First-principles data

formula & symmetry & functional & cell volume per atom [A^3/atom] \\
\hline
NbF4 (niobium tetrafluoride) & I4/mmm & optPBE-vdW & 13.7 \\